the CsMgCl$_3$ (21-30) surface (#194) was studied in r²SCAN+rVV10, where its surface formation energy equals 0.27 J/m^2.
The (11-20) surface of Fe3Al2Ge (P63/mmc) was studied in r2SCAN meta-GGA, where its surface formation energy equals 1.72 J/m^2.